formula	symmetry	system	theory	remark	E_f [eV]
Zr3Cu4Ge2	P-62m	neutral Ge vacancy, Ge-rich	r2SCAN meta-GGA	-	3.47
YCdInS4	Imma	neutral Vac_In center, In-rich	r2SCAN meta-GGA	-	4.92
Sb2Se3	C2/m	neutral Vac_Se center, Wyckoff 4i, x = 0.28, y = 0, z = 0.35, selenium-rich growth	r2SCAN+rVV10	-	1.29
cubic Sc2O3	Ia-3	neutral Sc vacancy, site 24d at 0.29 0 0.25, Sc-rich	r2SCAN meta-GGA	-	13.57
Ba3SrN2F2	Cm	neutral N vacancy, site 2a at 0.61 0 0.87, N-rich	r2SCAN meta-GGA	-	2.41
BaTiV2O8	P-3m1	neutral Va_Ti center, Ti-rich	r2SCAN meta-GGA	-	13.83
SiAs4Se8	F-43m	neutral Vac_As center, As-rich	r2SCAN+rVV10	-	1.58
IrGa3	P42/mnm	neutral Ir vacancy, Ir-rich	r2SCAN meta-GGA	Another defect let the crystal relax to a form that is 6 meV per atom lower, so the crystal is unstable at 0 K, and these numbers are for the undistorted form	1.50